Within r2SCAN, Mg2ZnO3 (P4/mmm) is found to have a theoretical max. energy gap near E$_F$ of 2.943 eV and a theoretical energy gap between occupied and unoccupied states of 2.943 eV.
A lithium-for-silver substitution (site 13 of 17) in Ag$_{17}$Cu$_3$ (P1) (1 in 34) was studied in PBEsol, where its energy of substitution equals -0.6 eV.
Within PBEsol+D3, the (001) surface of K2HgTe2 (C2/m) (8.4 Å film) is found to have a theoretical E$_g$ (direct) of 1.917 eV.
A ruthenium-for-magnesium substitution in cubic Mg$_2$Ge (1 in 32) was studied in r2SCAN+D3(BJ) (remark: doubtful), where its cell spin magnetic moment equals 2 μ_B and its largest local spin magnetic moment μ$_{spin}$ equals 1.457 μ_B.
Within HSE06, MgRuCoSi (F-43m) is found to have a theoretical E$_{gap}$ of 0.0 eV.
An aluminum-for-manganese substitution in BaSrMnO$_4$ (I4mm) (1 in 4) was studied in r2SCAN, where its lattice parameter a equals 3.863 Å, its lattice parameter c equals 12.90 Å, its mean dopant–neighbour distance over the 6 closest atoms equals 1.941 Å and its lattice volume change on a per-atom basis equals 0.188 %.
Within WC, Sc2HfZr4Ti (P4/mmm) is found to have a DOS within ~0.4 eV of E$_F$ of 1.526 states/eV per atom.
Ba$_4$Y$_4$Sb$_3$As (Amm2) was studied in MACE-MPA-0 (machine-learned potential), where its cell volume per atom equals 35 Å3/atom.
Within BEEF-vdW, a cobalt-for-gold substitution in A15 Ta$_3$Au (1 in 8) is found to have a DOS within ~0.4 eV of E$_F$ of 1.104 states/eV per atom.
Within MACE-MPA-0 (machine-learned potential), LiRuO$_3$ (P2$_1$/m) (remark: doubtful: it relaxed to a cell whose proportions differ from the given one's by over 8%) is found to have a formation enthalpy of -1.4 eV/atom.
Nb$_2$Te$_3$Se$_3$ (Pm) was studied in rev-vdW-DF2, where its DOS within ~0.4 eV of E$_F$ equals 0.484 states/eV per atom and its alloy formation enthalpy from the P21/m parent compounds NbTe$_3$ and NbSe$_3$ equals 11.62 meV per atom.
Within PET-MAD-S 1.6 (machine-learned potential), Lu$_8$C$_3$N (R-3m) is found to have a C$_{44}$ of 25.86 GPa, a highest zone-center phonon frequency of the computed cell of 497.2 cm-1, a Poisson's ratio (Voigt–Reuss–Hill average) of 0.232, a polycrystalline longitudinal elastic wave velocity v$_l$ of 3.369 km s⁻¹, an aggregate shear-wave velocity V$_S$ of 1.991 km s⁻¹ and a Debye characteristic temperature from elastic data of 241.0 K.
A zirconium-for-calcium substitution in Ca$_2$IrPt$_3$Si$_4$ (C222) (1 in 6) was studied in LDA (remark: doubtful: it includes the strain energy of another functional's geometry), where its energy of substitution equals 0.4 eV.
The (1 0 0) surface plane of Ag$_2$CdGeS$_4$ (I-42m) (5.6 Å film) was studied in PBEsol, where its theoretical E$_g$ (direct) equals 1.338 eV. When bulk Ag2CdGeS4 (orthorhombic, Pna2_1, Pna21) is measured, the band gap is 2.32 eV.
Within HISS, a manganese-for-silver substitution in Ag$_2$HgSnSe$_2$Te$_2$ (C2) (1 in 8) (remark: doubtful: the moment doesn't fit the electron count, so bands are partly filled on this k-mesh) is found to have a theoretical max. energy gap near E$_F$ of 0.566 eV, a theoretical energy gap between occupied and unoccupied states of 0.000 eV, a cell spin magnetic moment of 4.5 μ_B and a largest local spin magnetic moment μ$_{spin}$ of 4.601 μ_B.
Within PET-OMat-S (machine-learned potential), Ta$_5$Mo (P4/mmm) is found to have an incompressibility of 196 GPa.